DFT results

HSE06 gives monoclinic Co₂PdPtMn₈ [C2/m, no. 12] (in the Co₂PdPtNi₈ lattice) a N(E) within ~0.4 eV of EF of 0.392 states/eV per atom, a spin polarization near the Fermi level of -45.03 % and a highest spin moment of any atom of 3.870 μB.
BEEF-vdW gives orthorhombic Fe₆Pt₅Ni [Immm, no. 71] a N(E) within ~0.4 eV of EF of 0.725 states/eV per atom, a spin polarization near the Fermi level of -38.68 % and a highest spin moment of any atom of 2.839 μB.
r2SCAN predicts that tetragonal CoPd₂Ni₉ [P4/mmm, no. 123] has a N(E) within ~0.4 eV of EF of 1.123 states/eV per atom, a spin polarization near the Fermi level of -75.35 % and a highest spin moment of any atom of 2.036 μB.
SG4 predicts that Mg4Ti4FeRu3Ni4 [P-43m] has a N(E) within ~0.4 eV of EF of 0.490 states/eV per atom.